First-principles data

Nb2PbO6 in R3, +1.5% biaxial strain parallel to (0001)
functional: DFT-PBEsol
elastic strain energy: 3.344 meV/atom
half-trace of the in-plane stress tensor (compression negative): 2.987 GPa

half-Heusler CoTiSb in F-43m, ε = +2.4% along [110], all other strain components zero
functional: DFT (LDA)
elastic strain energy: 7.656 meV/atom
uniaxial stress σ (positive in tension): 6.139 GPa

zinc-blende CdSe, +2.25% shear deformation between [001] and [110]
functional: Stillinger-Weber (force field)
elastic strain energy: 1.569 meV/atom
tangential stress: 0.801 GPa

SiC in P63mc, +0.8% biaxial strain parallel to (0001)
functional: Tersoff (force field)
elastic strain energy: 2.411 meV/atom
half-trace of the in-plane stress tensor (compression negative): 4.716 GPa

ordered Zn0.5Cd0.5Te in P-4m2, +3.6% biaxial (001) strain at constant perpendicular cell length
functional: DFT (r2SCAN)
elastic strain energy: 21.90 meV/atom
half-trace of the in-plane stress tensor (compression negative): 2.975 GPa

BiSn2Ni3Cu in Cm, under uniaxial strain of +1% in the [001] direction
functional: PET-OMat-S (machine-learned potential)
elastic strain energy: 0.330 meV/atom
uniaxial stress σ (positive in tension): 0.574 GPa

Ga2Th in I41/amd, +1.6% biaxial strain parallel to (001)
functional: DFT (r2SCAN)
elastic strain energy: 7.035 meV/atom
half-trace of the in-plane stress tensor (compression negative): 3.093 GPa

K6ZnTe4 in P63mc, +2% biaxial strain in the (0001) plane, other dimensions held
functional: PET-MAD-S 1.6 (machine-learned potential)
elastic strain energy: 4.016 meV/atom
half-trace of the in-plane stress tensor (compression negative): 0.796 GPa

ordered Si0.5Ge0.5 in Pmma, +2.4% biaxial strain parallel to (100)
functional: PW91
elastic strain energy: 13.29 meV/atom
half-trace of the in-plane stress tensor (compression negative): 3.874 GPa

ScGe2SbTe5 in P3m1, -1% biaxial strain in the (0001) plane
functional: DFT (LDA)
elastic strain energy: 1.601 meV/atom
half-trace of the in-plane stress tensor (compression negative): -0.922 GPa

B6N3AsP2 in Cm, +3% biaxial strain in the (001) plane, other dimensions held
functional: MACE-MPA-0 (machine-learned potential)
elastic strain energy: 24.90 meV/atom
half-trace of the in-plane stress tensor (compression negative): 13.89 GPa

NbVO4 in Pc, -0.8% biaxial strain parallel to (001)
functional: CHGNet 0.3.0 (machine-learned potential)
elastic strain energy: 0.907 meV/atom
half-trace of the in-plane stress tensor (compression negative): -1.603 GPa

Pb3C2Ge in P3m1, +1.5% biaxial (0001) strain at constant perpendicular cell length
functional: DFT-PBE
remark: doubtful
elastic strain energy: 3.615 meV/atom

PdCo3Si4 in R3, ε = +1.5% along [0001], all other strain components zero
functional: GFN1-xTB (tight binding)
elastic strain energy: 1.851 meV/atom
uniaxial stress σ (positive in tension): 2.945 GPa

Cd3SeTe2 in C222, -1.5% biaxial strain in the (100) plane
functional: MACE-MPA-0 (machine-learned potential)
elastic strain energy: 2.954 meV/atom
half-trace of the in-plane stress tensor (compression negative): -1.034 GPa

CoIr in R-3m, -1.5% biaxial strain parallel to (0001)
functional: SevenNet-l3i5 (machine-learned potential)
remark: not the ground state
elastic strain energy: 13.47 meV/atom
half-trace of the in-plane stress tensor (compression negative): -11.90 GPa